compound, symmetry, case, method, remark, result
aqueous [V(NH2OH)(H2O)5]³⁺, -, "octahedral, triplet, ligand bound by 1 O on N, protonated at amine N; ligand, in any protonation state: hydroxylamine", B3LYP-D4/C-PCM with no outer waters, -, d(O–H) of the most positively charged hydrogen 0.973 Å; vibrational ZPE 444.7 kJ mol⁻¹; coordination number of V 6
"HfO₂(1̄11) (monoclinic, hydroxylated, terminal OH 2.3/nm², bridging OH 2.3/nm²)", -, "band of the Hf-O stretch of OH bonded to two Hf (mixed with the bend of OH bonded to two Hf; the higher in wavenumber of 2 such; one mode per cell) at the reacting site after the step O-H* + HfCl4 → O-HfCl3* + HCl, 1.3 nm² cell", DFT-PBEsol, "such values missed their lab check in r2SCAN+rVV10; the product may have lower forms; less sure, as it couples to atoms that were held", band position (harmonic approximation) 597 1/cm
hydroxylated α-quartz SiO₂(101̄0) with 7.6 vicinal Si–OH per nm², -, "band of the symmetric Si-C stretch of CH3 bonded to Si (mixed with the symmetric Si-O stretch of O bonded to two Si; one mode per cell) at the reacting site after the step O-H* + SiMe3(NMe2) → O-SiMe3* + HNMe2, 1.3 nm² cell", HSE06-D3(BJ), the product may have lower forms, mean length of the bonds involved in the stretch 1.856 Å
amorphous InGaZnO₄ with a surface OH density of 6.9 nm⁻², -, "band of the Ga-O stretch of O bonded to Ga and W (mixed with the W-O stretch of O bonded to Ga and W; one mode per cell) at the reacting site after the step O-WF5* + H2O → O-WF4(OH)* + HF (earlier: WF6 binds at O-H and loses F as HF), 1.2 nm² cell", r2SCAN+rVV10, "not checked against measurements; one small patch, and a learned potential made the glass; the product may have lower forms; less sure, as it couples to atoms that were held", IIR per cell (E ⊥ surface) 14 km/mol
α-Al₂O₃, "R3̄c, no. 167", "complex of germanium on the aluminum site and germanium on the aluminum site (Ge_Al–Ge_Al), charge 0, atom: O with 2 Al at 1.83 to 1.87 Å and 1 Ge at 1.91 Å, 1.9 Å from the defect", PBEsol ΔSCF on r2SCAN geometries, such values missed their lab check, O 1s core-electron binding energy shift (ΔCEBE) relative to the pristine lattice -0.33 eV
dissociation of adsorbed Ta(CH₃)₃Cl₂ into Ta(CH₃)₃Cl* and Cl* on Al-terminated Al₃Ta(110) bearing 3.6 CH₃CH(CH₂)CH₃ per nm², -, 1.4 nm² cell, r2SCAN+rVV10//rev-vdW-DF2, "the same calculation in rev-vdW-DF2 missed its lab check on clean surfaces' barriers; the barrier may be too high, as the path starts above the reactants' lowest state; the saddle has no imaginary mode on a rigid slab; the layer rearranges into a higher form than its reference, and a lower one may exist", "activation energy (Ea) relative to the adsorbed reactant state 1.03 eV; transition-state level on the energy profile, with the gas-phase reactant as zero 0.52 eV"
ALD surface step IrF₆* + Zn* → IrF₅* + ZnF* on Ir(111) with 15.5 nm⁻² of preadsorbed Zn, -, 1.03 nm² cell, RPBE//rev-vdW-DF2, "the path may rise further; a lower minimum lies just before the saddle; only an estimate, as no saddle converged; further bonds break past the saddle; the top lies below the separated reactants or products", activation energy relative to the separately adsorbed reactants -0.18 eV
bare Si(111) reconstructed 2×2 with adatoms and rest atoms, -, "surface Si atom (bonded to 3 Si, and to C of the adsorbate; 1.2 Å below the adsorbate-free surface's top heavy atom) beside reacted acetic acid (inserted into a surface Si-Si bond), coverage 0.65 per nm²", r2SCAN+rVV10, the real surface's full reconstruction is left out; other products may be lower, shortest Si–Si bond length 2.38 Å; longest Si–Si bond length 2.41 Å; length of the Si-C bond to the adsorbed species 2.00 Å